DFT results

Sc₄SiS₃ in I4/mmm by DFT (r2SCAN) → mean density of states in a window of roughly ±0.4 eV centred on E_F 0.364 states/eV per atom
NbWTe₄ in P3̄m1, Bi substitutional on W, 1 out of 6 by hybrid DFT (HSE06) → mean density of states in a window of roughly ±0.4 eV centred on E_F 0.461 states/eV per atom
Ba₂CoZnN in P4/mmm, Al substitutional on Zn, 1 out of 6 by DFT-PBEsol → mean density of states in a window of roughly ±0.4 eV centred on E_F 0.622 states/eV per atom
A15 Ti₃Ir, Re substitutional on Ir, 1 out of 8 by DFT-PBEsol → mean density of states in a window of roughly ±0.4 eV centred on E_F 1.333 states/eV per atom